DFT results

| Compound | Space group | Case | Method | Result |
|---|---|---|---|---|
| Mn2CoNi | P2/m | ε_biax = +2.4% in the (001) plane, all other strains zero | GGA-PBEsol | average distance from each atom to its closest neighbor 2.462 angstrom; distance from cobalt to the closest atom in its first coordination shell 2.462 angstrom; longest Co bond length in the first coordination shell 2.481 angstrom |
| Ge2SbGaTe5 | P3m1 | ε_biax = +3% in the (0001) plane, all other strains zero | rev-vdW-DF2 | average distance from each atom to its closest neighbor 2.969 angstrom; distance from gallium to the closest atom in its first coordination shell 2.823 angstrom; longest Ga bond length in the first coordination shell 3.167 angstrom |
| ordered Sc0.75In0.25N | Pmmm | strained +4.5% in shear between [100] and [010] | GGA-PBE | average distance from each atom to its closest neighbor 2.262 angstrom; distance from scandium to the closest atom in its first coordination shell 2.230 angstrom; longest Sc bond length in the first coordination shell 2.291 angstrom |
| CrCl3 | - | ultrathin sheet, in the unit cell of CrBr3 | GGA-PBE | average distance from each atom to its closest neighbor 2.407 angstrom; thickness between the outermost atoms 2.588 angstrom; Cl-site bond length averaged over the 2 nearest neighbours 2.407 angstrom |
| TaNbVN3 | Pm | ε_biax = +2.4% in the (100) plane, all other strains zero | r²SCAN | average distance from each atom to its closest neighbor 2.187 angstrom; distance from niobium to the closest atom in its first coordination shell 2.176 angstrom; longest Nb bond length in the first coordination shell 2.260 angstrom |
| RuGe2 | Fm-3m | on the lattice of RuCu2 | GGA-PBEsol | average distance from each atom to its closest neighbor 2.447 angstrom; Ge-site bond length averaged over the 4 nearest neighbours 2.447 angstrom |
| LuSi2 | P6/mmm | +1.5% biaxial strain in the (0001) plane, other dimensions held | GGA-PBE | average distance from each atom to its closest neighbor 2.619 angstrom; distance from lutetium to the closest atom in its first coordination shell 3.056 angstrom; longest Lu bond length in the first coordination shell 3.056 angstrom |
| HfReS2Se2 | P3m1 | on the lattice of MoReS2Se2 | PBE+D3(BJ) | average distance from each atom to its closest neighbor 2.480 angstrom; Hf-site bond length averaged over the 6 nearest neighbours 2.561 angstrom |
| VWS2Se2 | - | sheet | GGA-PBEsol | average distance from each atom to its closest neighbor 2.387 angstrom; thickness between the outermost atoms 3.208 angstrom; a-axis lattice constant 3.210 angstrom; length of lattice vector b 5.563 angstrom; V-site bond length averaged over the 6 nearest neighbours 2.419 angstrom |
| SnGeSi4N8 | Pm | +2.4% uniaxial strain along [100], other dimensions held | GGA-PBE | average distance from each atom to its closest neighbor 1.783 angstrom; distance from tin to the closest atom in its first coordination shell 1.960 angstrom; longest Sn bond length in the first coordination shell 2.049 angstrom |
| InAl3O6 | Cm | -2.25% biaxial strain in the (100) plane, other dimensions held | GGA-PBEsol | average distance from each atom to its closest neighbor 1.800 angstrom; distance from aluminum to the closest atom in its first coordination shell 1.738 angstrom; longest Al bond length in the first coordination shell 2.007 angstrom |
| FeGeSi | Cmmm | ε_biax = -3% in the (001) plane, all other strains zero | GGA-PBEsol | average distance from each atom to its closest neighbor 2.381 angstrom; distance from iron to the closest atom in its first coordination shell 2.326 angstrom; longest Fe bond length in the first coordination shell 2.493 angstrom |
| Tl6Sb5Bi | P-4m2 | uniaxial [100] strain of -3%, laterally clamped | GGA-PBE | average distance from each atom to its closest neighbor 2.920 angstrom; distance from thallium to the closest atom in its first coordination shell 2.911 angstrom; longest Tl bond length in the first coordination shell 2.986 angstrom |
| ZnGa6SiN8 | P-42m | strained +1.2% in shear between [110] and [001] | GGA-PBEsol | average distance from each atom to its closest neighbor 1.868 angstrom; distance from silicon to the closest atom in its first coordination shell 1.771 angstrom; longest Si bond length in the first coordination shell 1.776 angstrom |
| m-ZrO2 | - | strained +2.4% in shear between [010] and [001] | GGA-PBE | average distance from each atom to its closest neighbor 2.092 angstrom; distance from zirconium to the closest atom in its first coordination shell 2.056 angstrom; longest Zr bond length in the first coordination shell 2.338 angstrom |
| ordered Mg0.2Cd0.8S0.6Se0.4 | Cm | in the unit cell of MgPb4S3Se2 | GGA-PBE | average distance from each atom to its closest neighbor 2.530 angstrom; average first-shell bond length around the Cd site 3.052 angstrom |